When a Ga dangling bond (backed by three N) with Si in place of the Ga near the interface of SiO2 on the polar faces of GaN (0.6 Å into the GaN from interface 1, the Ga face, (0001), of GaN against SiO2) is calculated with HSE06 (remark: one site in one model; this method missed its lab check), the energy of the +2/+1 transition level relative to the valence-band edge of GaN is 1.92 eV and the energy of the +1/0 transition level relative to the valence-band edge of GaN is 2.72 eV.
We ran HSE06 on nitrogen vacancy near the Al₂O₃/GaN(0001) interface (1.5 Å into the GaN from interface 1, the Ga face, (0001), of GaN against Al2O3, at a site bonded to 4 Ga) (remark: one site in one model; one charge is only metastable; the defect moves or rebonds away from this site; includes a wider rearrangement of the stack; this method missed its lab check) and found that its energy of the +1/0 transition level relative to the valence-band edge of GaN is 3.91 eV, its E_CBM(GaN) − ε(+1/0) is -0.69 eV, its (+1/0) charge transition level above the a-Al₂O₃ VBM is 4.32 eV, its conduction band minimum of amorphous Al₂O₃ minus the (+1/0) charge transition level is 1.12 eV, its energy of the +1/-1 transition level relative to the valence-band edge of GaN is 3.32 eV and its E_CBM(GaN) − ε(+1/-1) is -0.11 eV.
We ran HSE06 on an N vacancy near the interface of Si₃N₄ on polar GaN surfaces (1.4 Å into the GaN from interface 1, the Ga face, (0001), of GaN against Si3N4, at a site bonded to 4 Ga) (remark: one site in one model; this method missed its lab check) and found that its energy of the +3/+1 transition level relative to the valence-band edge of GaN is 0.44 eV, its E_CBM(GaN) − ε(+3/+1) is 2.77 eV, its (+3/+1) charge transition level above the a-Si₃N₄ VBM is -0.09 eV, its conduction band minimum of amorphous Si₃N₄ minus the (+3/+1) charge transition level is 4.54 eV, its energy of the +1/0 transition level relative to the valence-band edge of GaN is 3.02 eV and its E_CBM(GaN) − ε(+1/0) is 0.19 eV.
We ran HSE06 on an N vacancy near the interface of pseudomorphic Al0.25Ga0.75N on GaN(0001) (6.0 Å into the Al0.25Ga0.75N from interface 1, the Ga face, (0001), of GaN against Al0.25Ga0.75N, at a site bonded to 1 Al + 3 Ga) (remark: one site in one model; one charge is only metastable; this method missed its lab check) and found that its energy of the +1/0 transition level relative to the valence-band edge of GaN is 3.26 eV, its E_CBM(GaN) − ε(+1/0) is -0.05 eV, its energy of the +1/0 transition level relative to the valence-band edge of Al₀.₂₅Ga₀.₇₅N is 3.42 eV, its E_CBM(Al₀.₂₅Ga₀.₇₅N) − ε(+1/0) is 0.30 eV, its energy of the 0/-1 transition level relative to the valence-band edge of GaN is 3.42 eV and its E_CBM(GaN) − ε(0/-1) is -0.21 eV.
We ran HISS on a Ga dangling bond (backed by three N) near the interface of Al2SiO5 on GaN(0001) (0.8 Å into the GaN from interface 1, the Ga face, (0001), of GaN against Al2SiO5) (remark: one site in one model; one charge is only metastable; the same calculation in HSE06 failed its lab check on Si and SiC) and found that its energy of the 0/-1 transition level relative to the valence-band edge of GaN is 4.13 eV.